Formula; Case; Theory; Highest occupied level of the slab (before the step, relative to vacuum) [eV]; Lowest unoccupied level of the slab (before the step, relative to vacuum) [eV]; Change in the cell's outward dipole (at the transition state, from the surface before the step) [e Å]
α-cristobalite SiO2(101) with 4.9 single silanols per nm²; "reaction O-AlEt2* + NH2 → O-AlEt(CH2CH2)* + NH3 (hydrogen abstraction by a radical; following O-H* + AlEt3 → O-AlEt2* + C2H6; the grafted Al is bonded to one O and one OH of the surface), 1.63 nm² cell"; r2SCAN+rVV10; -5.91; -1.64; 0.34